Calculated properties

transition-state theory on rev-vdW-DF2//r2SCAN+rVV10 predicts that the reaction [C2F3O2]* + Mo(CO)6 → [C2F3O2]Mo(CO)5* + CO at a full inhibitor layer of CF3COOH (bound by CF3COOH + NH2* → C2O2F3* + NH3; 3.4 per nm²), less one molecule per cell, on a-Si3N4 with 4.3 NH2/nm² and 4.3 NH/nm² (1.16 nm² slab cell, gas phase at 10 Pa) (remark: not checked against measurements; its edge-sharing tetrahedra may be unusually reactive; one patch of a glass that a learned potential made; the slab has a lower form; with estimated vibrations) has a log10 of the net rate per site in s⁻¹, ignoring competing reactions (150 °C) of -12.1, a log10 of the net rate per site in s⁻¹, ignoring competing reactions (250 °C) of -9.8 and a log10 of the net rate per site in s⁻¹, ignoring competing reactions (350 °C) of -8.1. transition-state theory on r2SCAN+rVV10 gives the reaction O-H* + Zr(NMe2)4 → O-Zr(NMe2)3* + HNMe2 (Zr(NMe2)4 = tetrakis(dimethylamido)zirconium) at a full inhibitor layer of (dimethylamino)trimethylsilane (bound by SiMe3(NMe2) + H* → SiC3H9* + C2H7N; 2.8 per nm²) on amorphous SiO2 with 4.1 OH per nm² (1.45 nm² cell, gas at 10 Pa) (remark: not checked against measurements; one patch of a glass that a learned potential made; the slab has a lower form; with estimated vibrations) a log10 of the net rate per site in s⁻¹, ignoring competing reactions (150 °C) of -15.7, a log10 of the net rate per site in s⁻¹, ignoring competing reactions (250 °C) of -13.9 and a log10 of the net rate per site in s⁻¹, ignoring competing reactions (350 °C) of -12.7. transition-state theory on r2SCAN+rVV10 gives the reaction C2H5S* → C2H5* + S* at a full inhibitor layer of diethyl sulfide (bound by Et2S → C2H5S* + C2H5*; 2.6 per nm²) on clean (110) surface of molybdenum (lateral cell area: 1.54 nm²) (remark: this method missed its lab check on layers' densities and losses; other bonds change too; the loss may only thin the layer; the product can fall back, so it assumes a further step that takes 1 s; the products may lie far above their lowest places; the reference surface relaxed to a lower form) a log10 of the net rate per site in s⁻¹, ignoring competing reactions (150 °C) of 5.9, a log10 of the net rate per site in s⁻¹, ignoring competing reactions (250 °C) of 4.8, a log10 of the net rate per site in s⁻¹, ignoring competing reactions (350 °C) of 4.0 and a log10 of the net rate per site in s⁻¹, ignoring competing reactions (450 °C) of 3.5. transition-state theory on rev-vdW-DF2//r2SCAN+rVV10 gives the reaction Ru(tmm)(CO)3 → Ru(tmm)(CO)2* + CO* (Ru(tmm)(CO)3 = tricarbonyl(trimethylenemethane)ruthenium) at a full inhibitor layer of ethanethiol (bound by EtSH → C2H5S* + ½ H2; 6.3 per nm²), less one molecule per cell, on clean (0001) surface of ruthenium (1.57 nm² slab cell, gas phase at 10 Pa) (remark: not checked against measurements; a spectator ligand has slipped on or left its metal; from a constrained structure, not a true saddle; the inhibitors move aside, over an unknown barrier; the product can fall back, so it assumes a further step that takes 1 s; the top may be a constrained point on the way into the layer; with estimated vibrations) a log10 of the net rate per site in s⁻¹, ignoring competing reactions (150 °C) of -21.9, a log10 of the net rate per site in s⁻¹, ignoring competing reactions (250 °C) of -18.4 and a log10 of the net rate per site in s⁻¹, ignoring competing reactions (350 °C) of -17.6. transition-state theory on ωB97M-V//r2SCAN+rVV10 gives the reaction pyridine → C5H4N* + H* (by C-H scission) on amorphous WO3 with 4.1 OH per nm² (a model of tungsten's native oxide) (1.46 nm² cell, gas at 10 Pa) (remark: r2SCAN+rVV10 missed its lab check on sticking probabilities; a lower path may exist; one patch of a glass that a learned potential made; the product can fall back, so it assumes a further step that takes 1 s; with estimated vibrations) a log10 of the net rate per site in s⁻¹, ignoring competing reactions (150 °C) of -22.1, a log10 of the net rate per site in s⁻¹, ignoring competing reactions (250 °C) of -17.9, a log10 of the net rate per site in s⁻¹, ignoring competing reactions (350 °C) of -16.6 and a log10 of the net rate per site in s⁻¹, ignoring competing reactions (450 °C) of -16.0. transition-state theory on HSE06-D3(BJ)//r2SCAN+rVV10 gives the reaction Mo(CO)6 → Mo(CO)5* + CO at a full inhibitor layer of butanoic acid (bound by nPrCOOH + OH* → C4H7O2* + H2O; 4.5 per nm²) on amorphous Al2O3 with 7.2 OH per nm² (1.11 nm² cell, gas at 10 Pa) (remark: not checked against measurements; a surface atom is drawn up, over an unknown barrier; from a constrained structure, not a true saddle; one patch of a glass that a learned potential made; the final products' energy is unknown; the slab has a lower form; with estimated vibrations) a log10 of the net rate per site in s⁻¹, ignoring competing reactions (150 °C) of -59.8, a log10 of the net rate per site in s⁻¹, ignoring competing reactions (250 °C) of -48.5 and a log10 of the net rate per site in s⁻¹, ignoring competing reactions (350 °C) of -40.7. transition-state theory on optB88-vdW//r2SCAN+rVV10 predicts that the reaction MoOCl3* + H2 → MoHOCl2* + HCl on a-HfO2 (6.7 OH/nm²) after dissociative adsorption of MoOCl4 into MoOCl3* and Cl* (1.19 nm² slab cell, gas phase at 10 Pa) (remark: not checked against measurements; a lower path may exist; one patch of a glass that a learned potential made; other bonds change too; the precursor's own reaction is doubtful; the reference surface relaxed to a lower form) has a log10 of the net rate per site in s⁻¹, ignoring competing reactions (150 °C) of -12.4, a log10 of the net rate per site in s⁻¹, ignoring competing reactions (250 °C) of -9.6, a log10 of the net rate per site in s⁻¹, ignoring competing reactions (350 °C) of -7.7 and a log10 of the net rate per site in s⁻¹, ignoring competing reactions (450 °C) of -6.3. transition-state theory on r2SCAN+rVV10 gives the reaction C5H7O2* + H2O → Hacac + OH* at a full inhibitor layer of acetylacetone (enol) (bound by Hacac → C5H7O2* + ½ H2; 2.7 per nm²) on clean (110) surface of tungsten (1.48 nm² slab cell, gas phase at 10 Pa) (remark: this method missed its lab check on layers' densities and losses; the loss may only thin the layer) a log10 of the net rate per site in s⁻¹, ignoring competing reactions (150 °C) of -20.7, a log10 of the net rate per site in s⁻¹, ignoring competing reactions (250 °C) of -15.1, a log10 of the net rate per site in s⁻¹, ignoring competing reactions (350 °C) of -11.3 and a log10 of the net rate per site in s⁻¹, ignoring competing reactions (450 °C) of -8.5. transition-state theory on rev-vdW-DF2//r2SCAN+rVV10 predicts that the reaction [C4H9O3P]H* + MoO2Cl2 → [C4H9O3P]MoO2Cl* + HCl at a full inhibitor layer of butylphosphonic acid (bound by BuPO3H2 → PC4H10O3* + ½ H2; 5.6 per nm²), less one molecule per cell, on clean TiN(100) (1.78 nm² slab cell, gas phase at 10 Pa) (remark: not checked against measurements; from a constrained structure, not a true saddle; the adsorbed precursor is ionized, so this holds only at about one per cell; the top may be a constrained point on the way into the layer; with estimated vibrations) has a log10 of the net rate per site in s⁻¹, ignoring competing reactions (250 °C) of -4.7, a log10 of the net rate per site in s⁻¹, ignoring competing reactions (400 °C) of -4.0 and a log10 of the net rate per site in s⁻¹, ignoring competing reactions (550 °C) of -3.5. transition-state theory on rev-vdW-DF2//r2SCAN+rVV10 gives the reaction Si-H* + Ge2H6 → Si-GeH2(GeH3)* + H2 on Si(100)-(2×1) with H-Si-Si-H surface dimers (one H per dimer atom) (1.18 nm² slab cell, gas phase at 10 Pa) (remark: this method missed its lab check on sticking probabilities; an upper limit; with estimated vibrations) a log10 of the net rate per site in s⁻¹, ignoring competing reactions (150 °C) of -19.5, a log10 of the net rate per site in s⁻¹, ignoring competing reactions (250 °C) of -15.6, a log10 of the net rate per site in s⁻¹, ignoring competing reactions (350 °C) of -12.9 and a log10 of the net rate per site in s⁻¹, ignoring competing reactions (450 °C) of -10.9. transition-state theory on rev-vdW-DF2//r2SCAN+rVV10 gives the reaction Hf(NMe2)4 → C8H23HfN4* + H* (by C-H scission; Hf(NMe2)4 = tetrakis(dimethylamido)hafnium) at a full inhibitor layer of methanethiol (bound by MeSH → CH3S* + ½ H2; 6.1 per nm²), less one molecule per cell, on clean (111) surface of copper (1.48 nm² slab cell, gas phase at 10 Pa) (remark: not checked against measurements; a product has no bond to the surface, and might desorb; assumes that the H is carried off; the inhibitors move aside, over an unknown barrier; with estimated vibrations) a log10 of the net rate per site in s⁻¹, ignoring competing reactions (150 °C) of -9.6, a log10 of the net rate per site in s⁻¹, ignoring competing reactions (250 °C) of -8.8 and a log10 of the net rate per site in s⁻¹, ignoring competing reactions (350 °C) of -8.2.